Computed values

We ran HISS on a single Ge vacancy in the near-interface region of HfO$_2$ on (001)-oriented Ge (on the Ge side, 7.5 Å from interface 1 (HfO$_2$ on the top (001) face of Ge), site with 4 Ge nearest neighbors) (remark: one site in one model; not converged with the cell's size; the same calculation in HSE06 missed its lab check) and found that its defect effective U parameter centered on charge state -2 is 0.35 eV.
We ran r²SCAN on HSE06 geometries on N on O's site next to Zn on Ga's site in beta-Ga2O3 in C2/m (charge +2, spin 1, on the Ga site with 4 O at a mean 1.84 Å and the O site with 3 Ga at a mean 1.91 Å, about C1 symmetry, nucleus: Ga with 5 O at 1.89 to 2.05 Å, 3.05 Å from the atom with the most spin) (remark: the ground state is unsure) and found that its nuclear quadrupole coupling constant (NQCC) of gallium-69 is 27.3 MHz and its atomic spin population (Voronoi partitioning) is 0.009 electrons.
When the $\mathrm{Os_{Ga}}$ defect in cubic gallium(III) arsenide (charge 0, spin 1/2, about C3v symmetry, nucleus: As with 4 Ga at 2.45 Å, 6.12 Å from the atom with the most spin, mean of 3 alike) is calculated with PBEsol on HSE06 geometries (remark: sensitive to the k-mesh; rough, as it's sensitive to the k-mesh), the ⁷⁵As nuclear quadrupole coupling constant is 9.98 MHz.
We ran HSE06 on $\mathrm{Vac_{Al}}$–$\mathrm{N_{O}}$ in rhombohedral lanthanum aluminum oxide in R$\bar{3}$c (lowest-energy configuration for each charge state) (remark: rough, as the host's stress is far from linear; the supercell may bias an open shell's anisotropy; not checked against measurements) and found that its min eig(P$_{ij}$), elastic dipole tensor, q = +1, E$_F$ − E$_{VBM}$ = 0 (positive for expansion) is 2.9 eV, its second-largest principal value of the elastic dipole tensor P$_{ij}$ at q = +1 with the Fermi level at the valence band edge (positive sign for expansion) is 5.2 eV and its P$_{max}$(q = +1, E$_F$ = E$_{VBM}$), largest eigenvalue of the elastic dipole tensor (positive = expansion) is 14.8 eV.